HfSSe(S-Hf-Se)/SnS2, halfway between AbC AbC and AbC BcA, HfSSe on top and its atoms listed from the bottom, sites lettered from the bottom, anions in capitals, strained to a common lattice / optB86b-vdW (remark: not checked against measurements; sensitive to the choice of valence shells) / E − E(AbC AbC) 22.60 meV per unit cell / interlayer spacing d (between the facing atomic planes) 3.101 angstrom
a parallel bilayer of CdI2-type ZnBr2 on HfSe2 in AbC CaB stacking, sites lettered from the bottom, anions in capitals, strained to a common lattice / rev-vdW-DF2 (remark: not checked against measurements; sensitive to the choice of valence shells) / E − E(AbC AbC) 66.13 meV per unit cell / interlayer spacing d (between the facing atomic planes) 3.740 angstrom
parallel bilayer of CdI2-type ZnBr2 on SnSe2 midway between AbC AbC and AbC BcA stacking, sites lettered from the bottom, anions in capitals, strained to a common lattice / rev-vdW-DF2 (remark: not checked against measurements; sensitive to the choice of valence shells) / E − E(AbC AbC) 16.95 meV per unit cell / interlayer spacing d (between the facing atomic planes) 3.312 angstrom
SnSe2-supported SnSSe layer (Se-Sn-S upward) in AbC CaB registry, sites lettered from the bottom, anions in capitals, strained to a common lattice / DFT (LDA) (remark: not checked against measurements) / E − E(AbC AbC) 96.25 meV per unit cell / interlayer spacing d (between the facing atomic planes) 3.671 angstrom / ΔV (top vacuum − bottom vacuum) -278.9 mV